Relaxed structures from a DFT study of P substituting for Ti at the coincidence interface of C54 TiSi2(001) with Ru(0001)

They can include metastable forms and reference structures, such as a clean host or a free molecule. Learned potentials proposed many of the starting structures, and made any amorphous part.

A periodic cell (PRu48Si56Ti27), relaxed in r2SCAN with the first 24 atoms held:
132
Lattice="9.5153 0 0 4.7153 8.2648 0 -1.969 -2.0813 23.2306" pbc="T T T"
Ru 2.445 -1.379 18.909
Ru 7.202 -1.379 18.909
Ru 4.803 2.753 18.909
Ru 9.56 2.753 18.909
Ru 0.071 0.02 18.952
Ru 4.828 0.02 18.952
Ru 2.451 1.391 18.99
Ru 7.209 1.391 18.99
Ru 2.429 4.152 18.952
Ru 7.186 4.152 18.952
Ru 4.808 5.523 18.99
Ru 9.566 5.523 18.99
Si -0.658 -1.303 20.881
Si 4.1 -1.303 20.881
Si 1.756 -0.006 20.886
Si 6.514 -0.006 20.886
Si 1.7 2.829 20.881
Si 6.458 2.829 20.881
Si 4.114 4.127 20.886
Si 8.872 4.127 20.886
Ti 4.128 1.396 21.057
Ti 8.885 1.396 21.057
Ti 6.485 5.529 21.057
Ti 11.243 5.529 21.057
Si 0.172 0.067 2.032
Si 4.928 0.07 2.023
Ti 2.583 1.464 2.028
Ti 7.345 1.464 2.043
Si 5.007 2.854 2.039
Si 9.755 2.862 2.036
Si 2.53 4.199 2.02
Si 7.288 4.198 2.035
Ti 4.947 5.589 2.05
Ti 9.703 5.596 2.037
Si 7.356 6.991 2.031
Si 12.115 6.992 2.032
Si 3.813 0.793 4.146
Si 8.465 6.241 4.148
Si 8.554 0.777 4.176
Si 1.359 2.115 4.159
Si 6.094 2.105 4.191
Ti 3.751 3.507 4.161
Ti 8.51 3.506 4.181
Si 6.153 4.881 4.193
Si 10.918 4.901 4.154
Si 3.718 6.262 4.161
Ti 6.12 7.643 4.173
Ti 10.872 7.652 4.161
Si 1.455 0.799 6.293
Si 3.767 2.066 6.304
Si 8.478 2.076 6.31
Ti 10.922 3.513 6.282
Si 3.76 4.91 6.272
Si 8.567 4.922 6.304
Si 6.091 6.239 6.305
Si 10.85 6.241 6.28
Ti 8.475 7.623 6.255
Ti 13.236 7.65 6.298
Si 6.055 0.763 6.363
Ti 6.155 3.471 6.39
Si 2.585 0.047 8.417
Si 2.603 2.895 8.433
Si 4.908 4.336 8.39
Si 9.813 4.251 8.429
Si 5.049 7.04 8.432
Si 9.681 6.976 8.369
Si 7.532 -0.009 8.493
Ti 9.777 1.488 8.465
Si 7.675 3.051 8.477
Ti 7.333 5.603 8.468
Ti 12.095 5.629 8.457
P 5.747 1.756 8.643
Ti 2.461 1.484 10.524
Ti 7.327 1.508 10.499
Ti 4.881 5.594 10.511
Ti 9.667 5.673 10.499
Si 4.785 0.035 10.68
Si 0.126 0.094 10.678
Si 4.849 2.88 10.683
Si 9.676 2.85 10.681
Si 2.483 4.27 10.694
Si 7.267 4.28 10.71
Si 7.266 6.912 10.695
Si 12.05 6.935 10.691
Ru 6.416 0.032 12.521
Ru 1.669 0.022 12.569
Ru 4.035 1.413 12.57
Ru 1.656 2.789 12.603
Ru 6.406 2.782 12.589
Ru 4.009 4.196 12.627
Ru 8.796 4.169 12.586
Ru 4.02 6.909 12.617
Ru 8.759 6.89 12.643
Ru 8.777 1.401 12.657
Ru 6.37 5.539 12.672
Ru 11.13 5.521 12.672
Ru 4.833 0.034 14.737
Ru 2.455 1.395 14.702
Ru 7.187 1.394 14.718
Ru 4.814 2.763 14.738
Ru 9.572 2.769 14.747
Ru 7.189 4.151 14.746
Ru 4.795 5.537 14.747
Ru 9.554 5.521 14.746
Ru 11.92 6.917 14.741
Ru 0.077 0.028 14.752
Ru 2.428 4.157 14.766
Ru 7.164 6.907 14.761
Ru -0.718 -1.359 16.815
Ru 4.045 -1.361 16.813
Ru 1.664 0.022 16.814
Ru 6.418 0.02 16.811
Ru 4.022 1.388 16.837
Ru 8.773 1.388 16.838
Ru 1.645 2.761 16.812
Ru 6.4 2.765 16.811
Ru 4.023 4.142 16.815
Ru 8.777 4.143 16.817
Ru 6.378 5.518 16.841
Ru 11.135 5.523 16.842
Si 0.564 -1.997 23.141
Si 5.323 -1.996 23.147
Ti 2.988 -0.61 23.099
Ti 7.746 -0.611 23.103
Si 0.654 0.771 23.131
Si 5.411 0.769 23.137
Si 2.921 2.136 23.146
Si 7.679 2.136 23.145
Ti 5.346 3.52 23.102
Ti 10.103 3.523 23.1
Si 3.012 4.9 23.139
Si 7.769 4.902 23.13

A periodic cell (PRu48Si56Ti27), relaxed in r2SCAN with the first 24 atoms held:
132
Lattice="9.5153 0 0 4.7153 8.2648 0 -1.969 -2.0813 23.2306" pbc="T T T"
Ru 2.445 -1.379 18.909
Ru 7.202 -1.379 18.909
Ru 4.803 2.753 18.909
Ru 9.56 2.753 18.909
Ru 0.071 0.02 18.952
Ru 4.828 0.02 18.952
Ru 2.451 1.391 18.99
Ru 7.209 1.391 18.99
Ru 2.429 4.152 18.952
Ru 7.186 4.152 18.952
Ru 4.808 5.523 18.99
Ru 9.566 5.523 18.99
Si -0.658 -1.303 20.881
Si 4.1 -1.303 20.881
Si 1.756 -0.006 20.886
Si 6.514 -0.006 20.886
Si 1.7 2.829 20.881
Si 6.458 2.829 20.881
Si 4.114 4.127 20.886
Si 8.872 4.127 20.886
Ti 4.128 1.396 21.057
Ti 8.885 1.396 21.057
Ti 6.485 5.529 21.057
Ti 11.243 5.529 21.057
Si 0.235 0.087 2.034
Si 4.994 0.086 2.038
Ti 2.651 1.482 2.045
Ti 7.41 1.482 2.044
Si 5.063 2.879 2.041
Si 9.824 2.878 2.038
Si 2.594 4.219 2.037
Si 7.351 4.221 2.031
Ti 5.006 5.617 2.042
Ti 9.769 5.614 2.045
Si 7.421 7.008 2.035
Si 12.181 7.012 2.045
Si 3.882 0.807 4.176
Si 8.64 0.798 4.18
Si 1.429 2.147 4.177
Si 6.19 2.14 4.172
Ti 3.832 3.544 4.181
Ti 8.59 3.535 4.167
Si 6.238 4.934 4.161
Si 10.998 4.938 4.179
Si 3.788 6.278 4.187
Si 8.551 6.284 4.17
Ti 6.195 7.68 4.166
Ti 10.948 7.67 4.184
Si 1.528 0.815 6.301
Si 6.289 0.815 6.307
Si 3.832 2.143 6.326
Si 8.596 2.126 6.306
Ti 6.245 3.536 6.287
Ti 11.008 3.543 6.311
Si 3.924 4.946 6.345
Si 8.658 4.938 6.278
Si 6.186 6.259 6.288
Si 10.97 6.264 6.332
Ti 8.591 7.672 6.306
Ti 13.369 7.661 6.333
Si 2.65 0.057 8.428
Si 7.447 2.886 8.43
Si 9.77 4.174 8.417
Ti 7.466 5.605 8.42
Si 9.817 7.026 8.433
Si 7.424 0.037 8.453
Ti 9.809 1.434 8.477
Ti 5.066 1.488 8.475
Si 2.742 2.931 8.462
Si 5.098 4.232 8.478
Ti 12.203 5.598 8.54
Si 5.139 6.955 8.487
Ti 2.525 1.469 10.513
Ti 7.286 1.472 10.509
Ti 9.604 5.595 10.496
Si 7.281 4.195 10.638
Si 4.855 0.094 10.683
Si 0.129 0.22 10.731
Si 4.914 2.652 10.726
Si 9.634 2.785 10.685
Si 2.303 4.147 10.696
P 4.416 5.59 10.709
Si 7.321 6.977 10.655
Si 11.851 7.009 10.706
Ru 6.285 5.547 12.405
Ru 3.96 4.117 12.469
Ru 3.945 6.947 12.532
Ru 1.655 0.026 12.589
Ru 6.365 0.048 12.626
Ru 1.596 2.749 12.65
Ru 6.399 2.77 12.616
Ru 8.76 4.154 12.588
Ru 8.753 6.899 12.632
Ru 3.991 1.37 12.692
Ru 8.748 1.413 12.702
Ru 11.086 5.526 12.675
Ru 0.061 0.011 14.748
Ru 4.795 2.78 14.742
Ru 2.423 4.147 14.741
Ru 7.15 4.19 14.707
Ru 4.775 5.523 14.689
Ru 9.532 5.52 14.739
Ru 7.132 6.867 14.708
Ru 11.915 6.907 14.739
Ru 4.803 0.017 14.774
Ru 2.412 1.393 14.753
Ru 7.168 1.393 14.754
Ru 9.541 2.774 14.772
Ru -0.721 -1.374 16.801
Ru 4.021 -1.375 16.813
Ru 1.656 0.001 16.814
Ru 6.41 0.009 16.816
Ru 4.011 1.395 16.839
Ru 8.769 1.376 16.84
Ru 1.633 2.771 16.817
Ru 6.391 2.779 16.813
Ru 4.014 4.152 16.801
Ru 8.751 4.152 16.811
Ru 6.358 5.519 16.825
Ru 11.126 5.516 16.841
Ti 3.016 -0.593 23.107
Ti 7.773 -0.593 23.105
Si 0.681 0.787 23.132
Si 5.437 0.785 23.13
Ti 5.373 3.538 23.104
Ti 10.132 3.54 23.107
Si 3.038 4.92 23.131
Si 7.795 4.918 23.133
Si 0.593 -1.978 23.153
Si 5.35 -1.979 23.154
Si 2.952 2.153 23.154
Si 7.708 2.153 23.154

A slab (PRu48Si56Ti27), relaxed in r2SCAN with the first 24 atoms held:
132
Lattice="9.5153 0 0 4.7153 8.2648 0 0 0 34.15" pbc="T T F"
Ru 4.803 2.753 12.722
Ru 9.56 2.753 12.722
Ru 7.16 6.886 12.722
Ru 11.917 6.886 12.722
Ru 0.071 0.02 12.765
Ru 4.828 0.02 12.765
Ru 2.451 1.391 12.802
Ru 7.209 1.391 12.802
Ru 2.429 4.152 12.765
Ru 7.186 4.152 12.765
Ru 4.808 5.523 12.802
Ru 9.566 5.523 12.802
Si 1.7 2.829 14.694
Si 6.458 2.829 14.694
Si 4.114 4.127 14.698
Si 8.872 4.127 14.698
Si 4.057 6.962 14.694
Si 8.815 6.962 14.694
Si 6.471 8.259 14.698
Si 11.229 8.259 14.698
Ti 4.128 1.396 14.869
Ti 8.885 1.396 14.869
Ti 6.485 5.529 14.869
Ti 11.243 5.529 14.869
P 4.802 5.524 4.95
Ru 3.948 4.019 6.442
Ru 6.53 5.515 6.442
Ru 13.446 7.023 6.441
Ru 1.686 0.042 6.513
Ru 6.443 0.014 6.499
Ru 4.008 1.405 6.502
Ru 8.766 1.369 6.502
Ru 6.433 2.723 6.513
Ru 1.671 2.754 6.498
Ru 8.768 4.166 6.499
Ru 11.103 5.515 6.513
Ru 8.76 6.872 6.498
Ru 0.075 0.017 8.525
Ru 4.829 0.012 8.525
Ru 2.447 1.394 8.53
Ru 7.205 1.378 8.531
Ru 4.819 2.76 8.522
Ru 9.572 2.764 8.523
Ru 2.426 4.14 8.522
Ru 7.189 4.143 8.524
Ru 4.802 5.52 8.532
Ru 9.553 5.521 8.53
Ru 7.176 6.893 8.519
Ru 11.925 6.895 8.519
Ru 1.664 0.002 10.629
Ru 6.42 0.001 10.621
Ru 4.029 1.386 10.64
Ru 8.786 1.385 10.64
Ru 1.636 2.769 10.621
Ru 6.397 2.766 10.631
Ru 4.018 4.142 10.613
Ru 8.775 4.135 10.62
Ru 6.378 5.517 10.636
Ru 3.995 6.896 10.613
Ru 8.751 6.901 10.621
Ru 11.142 5.515 10.65
Si 0.665 0.798 16.945
Si 5.424 0.797 16.946
Ti 5.36 3.549 16.915
Ti 10.115 3.551 16.916
Si 3.023 4.928 16.946
Si 7.782 4.932 16.947
Ti 7.716 7.684 16.917
Ti 12.474 7.681 16.916
Si 2.935 2.165 16.958
Si 7.692 2.164 16.956
Si 5.292 6.295 16.957
Si 10.049 6.296 16.957
Si 3.044 0.81 19.082
Si 7.803 0.808 19.076
Si 5.327 2.153 19.074
Si 10.092 2.152 19.073
Ti 2.991 3.546 19.087
Ti 7.748 3.545 19.084
Si 5.405 4.941 19.078
Si 10.167 4.941 19.083
Si 7.693 6.285 19.073
Si 12.452 6.285 19.073
Ti 5.349 7.678 19.08
Ti 10.106 7.678 19.085
Si 4.167 0.095 21.212
Si 8.922 0.087 21.201
Ti 1.805 1.482 21.214
Ti 6.565 1.48 21.204
Si 4.216 2.879 21.229
Si 8.974 2.874 21.21
Si 6.518 4.21 21.21
Si 11.277 4.21 21.228
Ti 4.168 5.602 21.207
Ti 8.922 5.61 21.212
Si 6.568 7.002 21.206
Si 11.325 6.992 21.211
Si 1.799 0.087 23.332
Si 6.548 0.085 23.306
Ti 8.947 1.475 23.335
Si 6.585 2.871 23.346
Si 8.914 4.208 23.341
Ti 6.542 5.604 23.335
Si 4.185 6.997 23.31
Si 8.926 7.008 23.321
Ti 4.164 1.484 23.362
Si 1.851 2.886 23.375
Si 4.122 4.203 23.378
Ti 11.332 5.607 23.363
Si 0.671 0.789 25.438
Si 5.383 0.759 25.438
Si 5.306 6.309 25.424
Si 10.086 6.318 25.434
Ti 12.466 7.635 25.419
Si 7.731 2.097 25.479
Ti 10.071 3.53 25.522
Ti 5.418 3.553 25.521
Si 7.76 4.94 25.459
Ti 7.728 7.696 25.48
Si 3.005 2.309 25.62
Si 2.977 4.829 25.662
Si 5.378 1.941 27.541
Si 5.408 5.149 27.542
Si 10.131 5.139 27.53
Si 7.753 0.698 27.61
Si 3.013 0.919 27.593
Si 9.979 1.94 27.567
Ti 7.721 3.516 27.559
Si 7.731 6.192 27.579
Ti 5.383 7.672 27.586
Ti 10.076 7.67 27.599
Si 12.463 6.4 27.664

A slab (PRu48Si56Ti27), relaxed in r2SCAN with the first 24 atoms held:
132
Lattice="9.5153 0 0 4.7153 8.2648 0 0 0 34.15" pbc="T T F"
Ru 4.803 2.753 12.722
Ru 9.56 2.753 12.722
Ru 7.16 6.886 12.722
Ru 11.917 6.886 12.722
Ru 0.071 0.02 12.765
Ru 4.828 0.02 12.765
Ru 2.451 1.391 12.802
Ru 7.209 1.391 12.802
Ru 2.429 4.152 12.765
Ru 7.186 4.152 12.765
Ru 4.808 5.523 12.802
Ru 9.566 5.523 12.802
Si 1.7 2.829 14.694
Si 6.458 2.829 14.694
Si 4.114 4.127 14.698
Si 8.872 4.127 14.698
Si 4.057 6.962 14.694
Si 8.815 6.962 14.694
Si 6.471 8.259 14.698
Si 11.229 8.259 14.698
Ti 4.128 1.396 14.869
Ti 8.885 1.396 14.869
Ti 6.485 5.529 14.869
Ti 11.243 5.529 14.869
Ru 1.663 0.004 6.504
Ru 6.421 0.004 6.504
Ru 4.032 1.383 6.506
Ru 8.79 1.383 6.506
Ru 1.65 2.764 6.504
Ru 6.407 2.765 6.504
Ru 4.021 4.136 6.504
Ru 8.779 4.136 6.504
Ru 6.39 5.515 6.506
Ru 11.148 5.515 6.506
Ru 4.007 6.897 6.504
Ru 8.765 6.897 6.504
Ru 0.073 0.011 8.525
Ru 4.831 0.011 8.525
Ru 2.446 1.387 8.525
Ru 7.203 1.387 8.525
Ru 4.816 2.761 8.523
Ru 9.574 2.761 8.523
Ru 2.431 4.144 8.526
Ru 7.189 4.144 8.525
Ru 4.803 5.519 8.525
Ru 9.561 5.519 8.525
Ru 7.174 6.894 8.523
Ru 11.932 6.894 8.523
Ru 1.664 0.004 10.62
Ru 6.421 0.004 10.62
Ru 4.027 1.385 10.639
Ru 8.784 1.385 10.638
Ru 1.639 2.765 10.62
Ru 6.397 2.765 10.62
Ru 4.021 4.136 10.619
Ru 8.779 4.136 10.619
Ru 6.384 5.517 10.639
Ru 11.142 5.517 10.639
Ru 3.997 6.897 10.62
Ru 8.755 6.897 10.62
Si 0.667 0.8 16.943
Si 5.423 0.799 16.947
Ti 5.359 3.551 16.916
Ti 10.117 3.551 16.916
Si 3.023 4.929 16.948
Si 7.781 4.931 16.946
Ti 7.716 7.685 16.916
Ti 12.475 7.682 16.916
Si 2.936 2.167 16.959
Si 7.694 2.165 16.958
Si 5.293 6.296 16.954
Si 10.052 6.297 16.958
Si 3.043 0.812 19.078
Si 7.802 0.809 19.077
Si 10.094 2.149 19.072
Si 5.332 2.152 19.075
Ti 2.992 3.547 19.092
Ti 7.749 3.547 19.084
Si 5.404 4.947 19.078
Si 10.165 4.943 19.082
Si 7.695 6.287 19.07
Si 12.454 6.283 19.072
Ti 5.349 7.679 19.076
Ti 10.107 7.679 19.083
Si 4.165 0.095 21.203
Si 8.927 0.085 21.198
Ti 1.808 1.487 21.217
Ti 6.567 1.484 21.209
Si 4.219 2.875 21.225
Si 8.978 2.874 21.203
Si 6.515 4.215 21.203
Si 11.274 4.214 21.225
Ti 4.166 5.603 21.218
Ti 8.922 5.604 21.209
Si 6.566 7.004 21.197
Si 11.328 6.994 21.204
Si 1.794 0.073 23.316
Si 6.542 0.073 23.315
Ti 4.181 1.472 23.349
Ti 8.944 1.478 23.321
Ti 6.549 5.611 23.32
Ti 11.312 5.617 23.349
Si 4.182 7.015 23.317
Si 8.95 7.014 23.316
Si 1.837 2.89 23.373
Si 6.592 2.899 23.357
Si 4.14 4.197 23.373
Si 8.9 4.189 23.357
Si 0.628 0.767 25.439
Si 7.642 1.961 25.416
Si 7.848 5.125 25.416
Si 5.348 6.322 25.436
Si 5.43 0.789 25.477
Si 2.971 2.119 25.494
Si 3.003 4.966 25.494
Si 10.06 6.297 25.477
Ti 7.73 7.667 25.46
Ti 12.476 7.684 25.462
Ti 5.368 3.524 25.566
Ti 10.122 3.562 25.567
P 7.746 3.543 27.016
Si 10.4 1.92 27.57
Ti 2.982 3.543 27.586
Si 5.08 5.167 27.562
Ti 5.343 7.675 27.607
Si 5.04 1.926 27.654
Si 10.443 5.16 27.656
Ti 10.1 7.675 27.653
Si 7.785 0.469 27.826
Si 2.989 0.714 27.756
Si 12.494 6.371 27.76
Si 7.7 6.616 27.825

A slab (PRu48Si56Ti27), relaxed in r2SCAN with the first 24 atoms held:
132
Lattice="9.5153 0 0 4.7153 8.2648 0 0 0 34.15" pbc="T T F"
Ru 4.803 2.753 12.722
Ru 9.56 2.753 12.722
Ru 7.16 6.886 12.722
Ru 11.917 6.886 12.722
Ru 0.071 0.02 12.765
Ru 4.828 0.02 12.765
Ru 2.451 1.391 12.802
Ru 7.209 1.391 12.802
Ru 2.429 4.152 12.765
Ru 7.186 4.152 12.765
Ru 4.808 5.523 12.802
Ru 9.566 5.523 12.802
Si 1.7 2.829 14.694
Si 6.458 2.829 14.694
Si 4.114 4.127 14.698
Si 8.872 4.127 14.698
Si 4.057 6.962 14.694
Si 8.815 6.962 14.694
Si 6.471 8.259 14.698
Si 11.229 8.259 14.698
Ti 4.128 1.396 14.869
Ti 8.885 1.396 14.869
Ti 6.485 5.529 14.869
Ti 11.243 5.529 14.869
Ru 1.663 0.003 6.504
Ru 6.421 0.004 6.504
Ru 4.032 1.382 6.506
Ru 8.79 1.383 6.506
Ru 1.649 2.764 6.504
Ru 6.407 2.764 6.504
Ru 4.021 4.136 6.504
Ru 8.778 4.136 6.504
Ru 6.39 5.515 6.506
Ru 11.147 5.515 6.506
Ru 4.007 6.896 6.504
Ru 8.765 6.897 6.504
Ru 0.073 0.011 8.525
Ru 4.831 0.011 8.525
Ru 2.445 1.387 8.524
Ru 7.203 1.387 8.524
Ru 4.816 2.761 8.523
Ru 9.574 2.761 8.522
Ru 2.431 4.144 8.525
Ru 7.188 4.143 8.525
Ru 4.803 5.519 8.525
Ru 9.561 5.519 8.524
Ru 7.174 6.894 8.523
Ru 11.932 6.893 8.522
Ru 1.664 0.004 10.619
Ru 6.421 0.004 10.619
Ru 4.026 1.385 10.639
Ru 8.784 1.385 10.638
Ru 1.638 2.765 10.619
Ru 6.397 2.765 10.62
Ru 4.021 4.136 10.62
Ru 8.779 4.136 10.619
Ru 6.384 5.517 10.639
Ru 11.142 5.517 10.639
Ru 3.996 6.897 10.62
Ru 8.754 6.897 10.619
Si 0.665 0.797 16.945
Si 5.424 0.797 16.947
Ti 5.359 3.549 16.915
Ti 10.116 3.552 16.916
Si 3.023 4.93 16.948
Si 7.781 4.93 16.946
Ti 7.717 7.683 16.914
Ti 12.474 7.682 16.917
Si 2.937 2.165 16.958
Si 7.692 2.164 16.957
Si 5.294 6.296 16.957
Si 10.05 6.296 16.959
Si 3.047 0.807 19.077
Si 7.804 0.808 19.079
Si 5.33 2.152 19.074
Si 10.09 2.152 19.07
Ti 2.989 3.547 19.087
Ti 7.749 3.546 19.085
Si 5.404 4.94 19.078
Si 10.166 4.942 19.083
Si 7.694 6.286 19.071
Si 12.452 6.286 19.076
Ti 5.35 7.677 19.081
Ti 10.109 7.675 19.087
Si 4.166 0.087 21.205
Si 8.921 0.086 21.203
Ti 1.806 1.486 21.202
Ti 6.567 1.481 21.207
Si 4.22 2.88 21.216
Si 8.977 2.88 21.213
Si 6.52 4.218 21.215
Si 11.275 4.215 21.236
Ti 4.172 5.606 21.209
Ti 8.924 5.609 21.21
Si 6.571 7.003 21.207
Si 11.327 6.983 21.224
Si 1.772 0.102 23.328
Si 6.567 0.08 23.311
Ti 4.177 1.468 23.337
Ti 8.945 1.483 23.326
Si 6.586 2.884 23.345
Ti 6.54 5.625 23.345
Si 4.184 7.005 23.322
Si 8.942 7.005 23.326
Si 1.877 2.879 23.37
Si 4.133 4.186 23.367
Si 8.885 4.214 23.353
Ti 11.328 5.59 23.4
Si 5.396 0.73 25.421
Ti 7.725 7.72 25.432
Si 0.676 0.887 25.466
Si 7.733 2.118 25.46
Ti 5.408 3.575 25.537
Ti 10.107 3.559 25.509
Si 7.731 5.003 25.503
Si 5.285 6.344 25.458
Si 10.052 6.291 25.479
Ti 12.473 7.643 25.453
Si 3.059 2.213 25.582
Si 3.071 4.838 25.664
Si 5.298 1.894 27.51
Ti 7.499 3.533 27.538
Si 7.647 0.808 27.628
Si 9.684 5.015 27.649
Si 5.507 5.26 27.617
Ti 10.084 7.632 27.616
Ti 5.339 7.797 27.618
Si 3.034 0.638 27.721
Si 9.782 2.144 27.658
P 11.54 3.769 27.704
Si 7.642 6.426 27.679
Si 12.483 6.668 27.833
